According to HSE, InGa5Al2P2As6 (space group Fmm2) (remark: doubtful: it includes the strain energy of another functional's geometry) has an energy relative to the composition-weighted average of In3AlPAs3 and Ga3AlPAs3 in their Pmm2 forms of 7.836 meV atom⁻¹.